Computed values

| Formula | Case | Theory | Remark | Quadrupole coupling C_Q of ¹⁷O [MHz] |
|---|---|---|---|---|
| low-density non-crystalline InGaZnO4 (mass density 4.75 g/cm³) | O atom (bonded to 1 In, 1 Ga and 1 Zn; 3.92 Å from the defect) at interstitial H (charge +1; as a hydroxyl; nearest metals Zn at 2.5 Å, In at 2.6 Å, Zn at 2.6 Å, In at 2.8 Å and In at 3.0 Å) | LAK on r²SCAN geometries | such values missed their lab check; a learned potential made the glass | 3.60 |